1. Cl on O's site in amorphous Ga-Zn oxide (Ga:Zn = 5:1): HSE06 (remark: a learned potential made the glass; not checked against measurements) standard deviation over sites of the reaction energy of filling the O vacancy (from ½Cl2, charge 0 when empty and +1 when filled, Fermi level at the conduction band minimum) 0.67 eV